According to transition-state theory on rev-vdW-DF2//r²SCAN+rVV10 (no better than guessing on published processes), the initial uptake of RuO4 after the inhibitor acetylacetone (enol) (100 Pa; a full layer wherever it stays) on clean Ru(0001) compared with amorphous SiO2 with an OH density of 4.1 nm⁻² (p_precursor = 10 Pa) (remark: this method missed its lab check on sticking probabilities; first steps on ideal surfaces, not a film's selectivity; one patch of a glass that a learned potential made; the limits are for a further step that takes 1 s or no time; the slab has a lower form; this approach missed its lab check on selectivity; uptake on Ru(0001) may be too high) has a lower bound on the base-10 logarithm of the uptake rate on Ru(0001) relative to SiO2 at 150 °C of 12.2, a lower bound on the base-10 logarithm of the uptake rate on Ru(0001) relative to SiO2 at 250 °C of 10.7, a lower bound on the base-10 logarithm of the uptake rate on Ru(0001) relative to SiO2 at 350 °C of 9.6, an orders of magnitude by which uptake on Ru(0001) is faster than on SiO2 at 150 °C, upper limit of 24.7, an orders of magnitude by which uptake on Ru(0001) is faster than on SiO2 at 250 °C, upper limit of 23.1 and an orders of magnitude by which uptake on Ru(0001) is faster than on SiO2 at 350 °C, upper limit of 21.9.